trigonal Zr4CuAl7 (space group P-3m1, no. 164) by r2SCAN => ΔHf -0.59 eV atom⁻¹
monoclinic KAgGa2O4 (space group Pc, no. 7) by HSE06 => ΔHf -1.56 eV atom⁻¹
tetragonal CaCoN (space group P4_2/mmc, no. 131) by r2SCAN => ΔHf -0.71 eV atom⁻¹
Lu2Al47B98 (space group P6/m) by r2SCAN => ΔHf -0.07 eV atom⁻¹